First-principles data

ωB97M-V/SMD//B3LYP-D4 predicts that the aqueous cleavage of the Si-Si bond of SiF-Si across the dimer of a nine-atom cage cut from Si(100) and capped with H (a cluster model of silicon) by water (pure water, 3 explicit water molecules added, direct reaction, no adduct formed) (remark: this method missed its lab check; a lower path may exist) has a gas-phase electronic contribution to ΔG‡ at 25 °C of 138.9 kJ/mol, a continuum solvation contribution to the Gibbs energy of activation at 25 °C of -106.1 kJ/mol, a ΔZPVE term in ΔG‡ (25 °C) of 2.8 kJ/mol, a ΔH‡_thermal (25 °C, excl. ZPE) of -1.2 kJ/mol and an entropic contribution (−TΔS‡) to the Gibbs free energy of activation at 25 °C of 47.6 kJ/mol. ωB97M-V//ωB97X-D3(BJ) predicts that gaseous AsBr3 (name: arsenic tribromide) has a vertical ionization energy of 10.06 eV. binary-encounter-Bethe (BEB) theory on Hartree-Fock orbitals with an ωB97M-V threshold gives gaseous TiCp(NH2)3 (name: triamido(cyclopentadienyl)titanium) (remark: not checked against measurements; Hartree-Fock's electronic state may differ from DFT's) an ionization rate constant Kiz for Maxwellian electrons at Te = 2 eV of 8.1e-16 m³/s, an ionization rate constant Kiz for Maxwellian electrons at Te = 3 eV of 5.5e-15 m³/s, an ionization rate constant Kiz for Maxwellian electrons at Te = 5 eV of 3.2e-14 m³/s and an ionization rate constant Kiz for Maxwellian electrons at Te = 10 eV of 1.6e-13 m³/s. RPBE//rev-vdW-DF2 gives adsorbed O3 on Ir(111) (remark: the same calculation in rev-vdW-DF2 missed its lab check; some starts fell apart, so it may be short-lived) an adsorption energy E_ads (negative = bound) of -1.75 eV and a formation energy with H2O(g) and H2(g) as reference states of 6.82 eV.